At the PBE level, C40 NbSi2 (P6_222) (remark: doubtful: it includes the strain energy of another functional's geometry) shows a ΔHf of -0.56 eV atom⁻¹. In experiments on it, the formation enthalpy is -32.1 kcal/mol (298 K). At the MACE-MPA-0 (machine-learned potential) level, In3As2Sb (P3m1) shows a ΔHf of -0.18 eV atom⁻¹. At the MACE-MPA-0 (machine-learned potential) level, Ga5As4Sb (R3m) shows a ΔHf of -0.29 eV atom⁻¹. At the r2SCAN level, Ca2ZrRuO6 (I4/m) (remark: doubtful: it includes the strain energy of another functional's geometry) shows a ΔHf of -2.77 eV atom⁻¹. At the PET-OMat-S+D3(BJ) (machine-learned potential) level, Hg4ZnTe5 (Imm2) shows a ΔHf of -0.14 eV atom⁻¹. According to PET-OMAD-S (machine-learned potential), HfMoN2 (P-6m2) has a ΔHf of -1.08 eV atom⁻¹. According to PBE, Al5In3P6As2 (C2) has a ΔHf of -0.45 eV atom⁻¹. According to PBE, HgZnSe2 (P3m1) (remark: doubtful: it includes the strain energy of another functional's geometry) has a ΔHf of -0.41 eV atom⁻¹.